Within PET-MAD-S 1.6 (machine-learned potential), the neutral Ag vacancy (V$_\text{Ag}$) (site 2 of 2) in triclinic BaAg$_{2}$SiSTe$_{3}$ (space group P1) (32 atoms per supercell, pure elements as reference) is found to have a defect formation enthalpy ΔH$_{f}$ of 0.1 eV.

Neutral Hf on the Ta site (Hf$_\text{Ta}$) (site 1 of 2) in monoclinic hafnium zirconium tantalum nitride HfZr$_{3}$Ta$_{2}$N$_{6}$ (space group Cm) (36 atoms per supercell, pure elements as reference) was studied in PET-OMAD-S (machine-learned potential), where its defect formation enthalpy ΔH$_{f}$ equals -1.2 eV.